DFT results

| crystal | space group | case | method | remark | IP [eV] | expt. |
|---|---|---|---|---|---|---|
| alpha-PtO2 | P-3m1, No. 164 | 2D sheet, 4 monolayers | HSE06@PBE | - | 8.02 | - |
| Sn2CGe | R3m | (11-20) surface, 7.7 Å film | LDA | - | 4.45 | - |
| ordered Ge0.75Si0.25(10-10) surface | P63mc, No. 186 | H-terminated 3.4 Å slab | PBEsol | - | 4.85 | - |
| ScGe2SbSe5 | P3m1, No. 156 | 2D sheet, 1-layer | HSE06 | doubtful | 5.15 | - |
| CdCl2 | R-3m, No. 166 | 2D sheet, 1-layer | LDA | - | 8.15 | - |
| ordered ZnS0.5Te0.5(11-20) surface | P3m1, No. 156 | 8.1 Å thin film | revPBE | - | 5.40 | - |
| ordered PbS0.6Se0.4(11-20) surface | R-3m, No. 166 | 8.5 Å thin film | r²SCAN | - | 4.75 | - |
| Sb2Se2Te | - | sheet | HSE06 | - | 5.97 | - |
| ordered Hf0.5Ti0.5Se2 | - | 2D sheet | r²SCAN | - | 5.63 | - |
| ordered Ga0.2Al0.8As(010) surface | Cm, No. 8 | 4.0 Å thin film | HSE06@PBE | - | 6.01 | - |
| TiO2(010) surface | Pnma, No. 62 | 9.4 Å thin film | RPBE | - | 7.21 | TiO2 (anatase, I41/amd): ionisation energy 7.3 eV (valence band maximum relative to vacuum) |
| rhombohedral BN | - | 2D sheet, 1-layer | LDA | - | 6.08 | - |
| Ge2PBr | - | substitutional I impurity at the Br site in a sheet, 1 of 8 replaced | PBE | doubtful | 5.03 | - |
| alpha-PbF2(010) surface | Pnma, No. 62 | 7.7 Å thin film | LDA | - | 6.88 | - |
| LuNbO4(110) surface | I41/amd, No. 141 | 5.0 Å thin film | PBE | - | 7.21 | - |
| ordered Mg0.5Zn0.5O(001) surface | I41/amd, No. 141 | 6.5 Å thin film | LDA | - | 4.96 | - |
| ScY2AlO6(11-20) surface | P-6m2, No. 187 | 5.3 Å thin film | PBE | - | 4.86 | - |
| BiSbTe3 | R3m, No. 160 | 2D sheet, 3 monolayers | LDA | doubtful | 4.95 | - |
| ordered Ge0.5Si0.5O2(010) surface | Pc, No. 7 | 14.1 Å thin film | PBE | - | 8.03 | - |
| NaGaSe2(101) surface | I4/mcm, No. 140 | 4.9 Å thin film | PBE+D3(BJ) | - | 4.51 | - |
| ordered Cd0.5Hg0.5S(11-20) surface | R3m, No. 160 | 6.3 Å thin film | PBE0@PBE | - | 6.76 | - |
| ordered Ga0.5Al0.5As0.5Sb0.5(11-20) surface | P3m1, No. 156 | 8.4 Å thin film | r²SCAN | - | 5.29 | - |
| γ-GaSe | R3m | sheet, 1 layer | PBEsol+D3(BJ) | - | 5.60 | GaSe (phase not stated): ionisation energy 5.4 eV |
| SnSSe | P2/m, No. 10 | 2D sheet, 2 monolayers | PBEsol+D3 | - | 6.00 | - |
| ordered Hf0.5Ti0.5O2(010) surface | P21212, No. 18 | 5.1 Å thin film | PBEsol | - | 6.77 | - |
| ordered In0.5Ga0.5Se0.5Te0.5 | Cm, No. 8 | 2D sheet, 2 monolayers | r²SCAN | doubtful | 5.28 | - |
| GeSiCSn(11-20) surface | P3m1, No. 156 | 7.4 Å thin film | PBEsol | - | 4.59 | - |
| zinc-blende ZnSe | F-43m | (110) surface, 8.1 Å film | PBE | - | 5.73 | ionisation energy 6.82 eV ((110) face, photothreshold) |
| Al6As5P | Cm | (010) surface, 18.1 Å film | PBE+D3 | - | 5.37 | - |
| MgAl2H8 | - | 2D sheet | PBE | - | 7.81 | - |
| rutile-type ZrO2(001) surface | - | 8.1 Å thin film | HSE06 | - | 6.18 | - |
| costibite (CoSbS) | - | (100) surface, 3.6 Å thin film | r²SCAN | - | 4.94 | - |